## ZrTaN in P4/nmm, no. 129, (001) facet
r2SCAN results
molecular H2 adsorption energy (DFT, r2SCAN): -0.19 eV

## CdInAsS in R3m, (11-20) surface
r2SCAN results
molecular H2 adsorption energy (DFT, r2SCAN): -0.05 eV

## AgCuHgSnTe4 in I-4, no. 82, (100) facet
r2SCAN results
molecular H2 adsorption energy (DFT, r2SCAN): -0.06 eV

## Hf4ZrN4 in C2/m, no. 12, (31-2) facet
r2SCAN results
molecular H2 adsorption energy (DFT, r2SCAN): -0.26 eV

## Eu2ZnSn3 in P63/mmc, no. 194, (10-14) facet
r2SCAN results
molecular H2 adsorption energy (DFT, r2SCAN): -0.14 eV

## TiMo8 in I4/mmm, no. 139, (110) facet
r2SCAN results
molecular H2 adsorption energy (DFT, r2SCAN): -0.45 eV

## NaBiO2 in C2/c, (010) surface
r2SCAN results
molecular H2 adsorption energy (DFT, r2SCAN): -0.06 eV

## Sc2CoSn6 in Cmmm, (010) surface
r2SCAN results
molecular H2 adsorption energy (DFT, r2SCAN): -0.23 eV

## zircon-type gadolinium vanadate, (100) facet
r2SCAN results
molecular H2 adsorption energy (DFT, r2SCAN): -0.14 eV

## Sc6Zr2N in C2/c, no. 15, (010) facet
r2SCAN results
molecular H2 adsorption energy (DFT, r2SCAN): -0.14 eV

## wurtzite zinc sulfide in P63mc, no. 186, (10-10) facet
r2SCAN results
molecular H2 adsorption energy (DFT, r2SCAN): -0.07 eV

## SrCu9Si2 in I41/amd, no. 141, (210) facet
r2SCAN results
molecular H2 adsorption energy (DFT, r2SCAN): -0.10 eV

## YNbSi in P4/nmm, (001) surface
r2SCAN results
molecular H2 adsorption energy (DFT, r2SCAN): -0.15 eV

## Ti2ReB2 in P4/mbm, no. 127, (201) facet
r2SCAN results
molecular H2 adsorption energy (DFT, r2SCAN): -0.25 eV

## YHgCd2 in Cmcm, no. 63, (110) facet
r2SCAN results
molecular H2 adsorption energy (DFT, r2SCAN): -0.23 eV

## CaCu2O3 in Pmmn, (110) surface
r2SCAN results
molecular H2 adsorption energy (DFT, r2SCAN): -0.13 eV

## PbLa3I3 in I4132, no. 214, (100) facet
r2SCAN results
molecular H2 adsorption energy (DFT, r2SCAN): -0.22 eV

## BiScO2 in P63/mmc, no. 194, (10-10) facet
r2SCAN results
molecular H2 adsorption energy (DFT, r2SCAN): -0.13 eV

## Mg3ZnTe4 in I-42m, no. 121, (102) facet
r2SCAN results
molecular H2 adsorption energy (DFT, r2SCAN): -0.10 eV

## Zn2TeS in I-42d, no. 122, (102) facet
r2SCAN results
molecular H2 adsorption energy (DFT, r2SCAN): -0.05 eV

## Ti4GeN2 in Cmcm, no. 63, (130) facet
r2SCAN results
molecular H2 adsorption energy (DFT, r2SCAN): -0.49 eV

## Sc4Sb3Se in R-3m, no. 166, (01-18) facet
r2SCAN results
molecular H2 adsorption energy (DFT, r2SCAN): -0.20 eV

## AlB2-type uranium disilicide, (10-11) facet
r2SCAN results
molecular H2 adsorption energy (DFT, r2SCAN): -0.18 eV

## Li2CdSnSe4 in Pna21, no. 33, (100) facet
r2SCAN results
molecular H2 adsorption energy (DFT, r2SCAN): -0.10 eV

## rutile-type zirconia, (110) facet
r2SCAN results
molecular H2 adsorption energy (DFT, r2SCAN): -0.22 eV

## Sr5Cu2O8 in I4/mmm, no. 139, (100) facet
r2SCAN results
molecular H2 adsorption energy (DFT, r2SCAN): -0.20 eV

## YGe3 in Cmcm, no. 63, (010) facet
r2SCAN results
molecular H2 adsorption energy (DFT, r2SCAN): -0.16 eV

## Cu2BeSnS4 in I-4, (100) surface
r2SCAN results
molecular H2 adsorption energy (DFT, r2SCAN): -0.07 eV

## LuY2O2Se2Br in I4mm, no. 107, (110) facet
r2SCAN results
molecular H2 adsorption energy (DFT, r2SCAN): -0.20 eV

## Zn4SeS3 in R3m, no. 160, (11-20) facet
r2SCAN results
molecular H2 adsorption energy (DFT, r2SCAN): -0.06 eV

## Zn2VO4 in Imma, no. 74, (110) facet
r2SCAN results
molecular H2 adsorption energy (DFT, r2SCAN): -0.13 eV

## thorium sesquiselenide (Th2Se3) in Pnma, no. 62, (101) facet
r2SCAN results
molecular H2 adsorption energy (DFT, r2SCAN): -0.21 eV